Simulation summary

[r2SCAN+rVV10] tetragonal BiMgTaO6 (#102): E_form = -2.30 eV atom⁻¹
[HSE] ZnHfO3 (R3c): E_form = -2.73 eV atom⁻¹